Calculated properties

| formula | symmetry | system | method | result |
|---|---|---|---|---|
| KCOF3 | P21/c | (10-2) surface | r2SCAN+rVV10 | E_surf 0.2 J m-2 |
| 1T-LiTiS2 | P-3m1 | (10-11) surface | r2SCAN+rVV10 | vacuum work function 3.7 eV |